LaSc6AlN8 (Pmm2, #25); GGA-PBE; ρ: 4.681 g cm⁻³; mean NN distance: 2.198 angstrom; cell length a: 3.220 angstrom; unit-cell parameter b: 4.563 angstrom; c: 13.22 angstrom; average nearest-neighbor distance at the 6-coordinate La site: 2.473 angstrom
YSc2In2N5 (Cmcm, #63); GGA-PBEsol; electron band mass: 0.25 m₀
Ga2Sb3N4As (Imm2); r²SCAN (remark: doubtful); DOS within ~0.2 eV of E_F: 0.234 states/eV per atom
Ir2TlPb2 (P-3m1); optB86b-vdW (remark: doubtful: it includes the strain energy of another functional's geometry); formation energy from the elements: 0.33 eV per atom
ordered Sc0.6In0.4N (I4/mmm, #139); GGA-PBEsol; direction-averaged hole mass m_h (harmonic mean): 0.526 m₀
InGaN2 (P3m1), +1.5% uniaxial strain along [1-100]; GFN1-xTB (tight binding); min. optical phonon freq. at Γ (imag. as negative): 78.59 cm-1
NiCuAl2 (P4/mmm, #123), biaxially strained by -1.5% in the (110) plane; GGA-PBE; volume: 12.4 A^3/atom
In3Ga3N4As2 (Cm, #8), biaxially strained by +2% in the (001) plane; PET-OMat-S (machine-learned potential); total energy per atom referenced to zero strain: 3.345 meV atom⁻¹; direction-averaged in-plane stress σ_ip (positive for tension): 0.273 GPa